First-principles data

Hf3Pd2Al4 (space group C2/m) by r2SCAN → shear modulus 71.6 GPa, Young's modulus 183 GPa, Poisson ratio 0.28, density 9.12 g/cm³, hydrostatic bulk modulus 138 GPa, universal anisotropy index 0.11